With HSE06@PBE, we obtain for the (110) face of cubic boron arsenide (space group F4̄3m, No. 216) (20.4 Å thick film) a valence band maximum below the vacuum level of 5.42 eV.